RuGaO4, thin film exposing the (001) face, about 8 Å thick ({101} on the underlying tetragonal axes) by r²SCAN → magnetic moment 0.18 Bohr magnetons per atom
CaCoPdGe2 (100) surface [I-4m2, tetragonal], 4.1 Å film by GGA-PBEsol → D(E) averaged from about 0.2 eV below to about 0.2 eV above EF 0.708 states/eV per atom, largest on-site spin moment 0.000 μ_B
AuInSn [F-43m, cubic] by GGA-PBEsol → cell volume per atom 24.0 Å3/atom
NbVO5 [Pnma], S substituting for O (site 4 of 4), 1 in 20 by GGA-PBEsol → ΔE_sub 2.97 eV
YZr3C2S2 (11-20) surface [P3m1, trigonal], 8.6 Å film by GGA-PBEsol → D(E) averaged from about 0.2 eV below to about 0.2 eV above EF 0.440 states/eV per atom
Ta2TeSe2 [Pm, monoclinic] by SOGGA (remark: doubtful: it includes the strain energy of another functional's geometry) → formation energy referenced to the P21/m phases of Ta2Se3 and Ta2Te3 0.245 meV/atom
NbInS2, thin film exposing the (11-20) face, about 8 Å thick by GGA-PBEsol → theoretical E_gap 0.00 eV
HfS3 [P21/m, monoclinic], Te substituting for Hf, 25% Te by HSE06+D3 → a-axis length 5.148 Å, cell parameter along the b axis 3.653 Å, c-axis lattice parameter 9.156 Å, relative change in mean atomic volume 3.824 %
LiH3NI [P21], neutral H vacancy (site 1 of 3), 24-atom cell by r2SCAN+D3(BJ) → total spin moment ms of the cell 1 μ_B
In2GaAl3As6 [P3m1, trigonal] by HISS → theoretical largest spacing between adjacent energy levels near the Fermi level 1.670 eV, theoretical E_gap (HOMO-LUMO) 1.670 eV
AuAl [Pnma, orthorhombic] by LDA → D(E) averaged from about 0.2 eV below to about 0.2 eV above EF 0.229 states/eV per atom
Mg2SiO4 [Cmc21, orthorhombic], Cd substituting for Mg (4-fold site), 1 in 20 by HLE17 → theoretical largest spacing between adjacent energy levels near the Fermi level 5.091 eV, theoretical E_gap (HOMO-LUMO) 5.091 eV; vs measured: undoped Mg2SiO4 (forsterite, olivine, Pnma): band gap = 8.8 eV (approximate)
Sc5Si2Te2 [Cmce], (001) surface, 10.8 Å film by HSE06 (remark: doubtful: it includes the strain energy of another functional's geometry) → surface energy γ 1.14 J/m2
Sc3SiSe, thin film exposing the (100) face, about 15 Å thick (on the ordered crystal's own axes) by GGA-PBEsol → D(E) averaged from about 0.2 eV below to about 0.2 eV above EF 1.142 states/eV per atom
CdZn3Te4 [P1, triclinic], Al substituting for Cd, 1 in 4 by LDA (remark: doubtful: it includes the strain energy of another functional's geometry) → ΔE_sub 0.60 eV
Ti4W4C5 [R3m, rhombohedral] by LDA → D(E) averaged from about 0.4 eV below to about 0.4 eV above EF 0.468 states/eV per atom